{"compound": "gaseous OF", "system": "name: oxygen monofluoride", "method": "ωB97X-D3(BJ)", "distance between the oxygen and fluorine atoms [Å]": 1.334}
{"compound": "gaseous OF⁻", "system": "singlet, anion of: oxygen monofluoride", "method": "ωB97X-D3(BJ)", "distance between the oxygen and fluorine atoms [Å]": 1.493}